With PBEsol, we obtain for Ca2PtAu (Fm-3m) a K0 of 68 GPa. Calculations on AlB6N4P3 (R3m, rhombohedral) ((0001)-plane biaxial strain: +1.5%) with r2SCAN yield an atomic volume of 9.3 Å³/atom.